Computed values

PBEsol run on hexagonal GaYO₃ in P6₃cm finished: GH = 76.46 GPa, VRH-averaged elastic modulus E = 199.3 GPa, c11 = 232.9 GPa, c12 = 109.0 GPa, c13 = 139.5 GPa, c33 = 305.9 GPa
PET-OMAD-S (machine-learned potential) run on Ba₂PSbS₆ in Fm-3m finished: GH = 37.52 GPa, VRH-averaged elastic modulus E = 94.83 GPa, c11 = 134.9 GPa, c12 = 32.80 GPa, c44 = 30.48 GPa
SevenNet-l3i5 (machine-learned potential) run on SnAuCu₆ in P4/mmm finished: GH = 30.04 GPa, VRH-averaged elastic modulus E = 83.75 GPa, c11 = 165.4 GPa, c12 = 113.4 GPa, c13 = 117.6 GPa, c33 = 156.2 GPa
PET-OMAD-S (machine-learned potential) run on In₆P₃As₂Sb in P-4m2 finished: GH = 25.13 GPa, VRH-averaged elastic modulus E = 65.46 GPa, c11 = 93.70 GPa, c12 = 26.85 GPa, c13 = 44.43 GPa, c33 = 77.49 GPa
PET-MAD-S 1.6 (machine-learned potential) run on VHfCN in R3m finished: GH = 161.6 GPa, VRH-averaged elastic modulus E = 399.8 GPa, c11 = 465.1 GPa, c12 = 159.8 GPa, c13 = 148.9 GPa, c33 = 435.8 GPa
MACE-MPA-0 (machine-learned potential) run on MgZrTa2O8 in P2 finished: GH = 65.27 GPa, VRH-averaged elastic modulus E = 171.7 GPa, Poisson's ratio (Voigt–Reuss–Hill average) = 0.315, longitudinal sound velocity vl (polycrystalline) = 5.895 km s⁻¹, polycrystalline shear wave velocity = 3.064 km s⁻¹, Debye temperature (elastic) = 445.3 K
PET-OMat-S (machine-learned potential) run on ordered Na₀.₅Li₀.₅InSe₂ in C222₁ finished: GH = 7.69 GPa, VRH-averaged elastic modulus E = 20.91 GPa, Poisson's ratio (Voigt–Reuss–Hill average) = 0.359, longitudinal sound velocity vl (polycrystalline) = 3.005 km s⁻¹, polycrystalline shear wave velocity = 1.408 km s⁻¹, Debye temperature (elastic) = 150.5 K
MACE-MPA-0+D3(BJ) (machine-learned potential) run on AlInO₃ in R-3c finished: GH = 56.21 GPa, VRH-averaged elastic modulus E = 153.4 GPa, c11 = 303.9 GPa, c12 = 246.0 GPa, c13 = 89.62 GPa, c33 = 282.6 GPa
EAM (force field) run on L12 AuAg3 in Pm-3m finished: GH = 34.32 GPa, VRH-averaged elastic modulus E = 93.50 GPa, c11 = 137.3 GPa, c12 = 100.7 GPa, c44 = 52.23 GPa
r2SCAN+rVV10 run on W3MoSe8 in P-6m2 finished: GH = 37.11 GPa, VRH-averaged elastic modulus E = 89.65 GPa, c11 = 198.8 GPa, c12 = 43.35 GPa, c13 = 10.86 GPa
MACE-MPA-0 (machine-learned potential) run on cubic PbZrO3 in Pm-3m finished: GH = 73.65 GPa, VRH-averaged elastic modulus E = 191.6 GPa, c11 = 296.3 GPa, c12 = 92.47 GPa, c44 = 59.13 GPa, Poisson's ratio (Voigt–Reuss–Hill average) = 0.301 [expt.: C11 180.3 GPa (cubic perovskite, single crystal, paraelectric phase, softened close to the antiferroelectric transition temperature, Brillouin light scattering), C44 62.6 GPa (cubic perovskite, single crystal, paraelectric phase, close to the antiferroelectric transition temperature, Brillouin light scattering)]
PET-OMat-S (machine-learned potential) run on WCr in Cmmm finished: GH = 123.8 GPa, VRH-averaged elastic modulus E = 319.0 GPa, Poisson's ratio (Voigt–Reuss–Hill average) = 0.289, longitudinal sound velocity vl (polycrystalline) = 5.478 km s⁻¹, polycrystalline shear wave velocity = 2.985 km s⁻¹, Debye temperature (elastic) = 410.3 K